SbFeO2F2 in C2/c, Hf substituting for Sb, 1 in 6; AM05 (remark: doubtful); total spin moment per cell 0.012 μ_B; largest single-site spin moment (m_max) 3.953 μ_B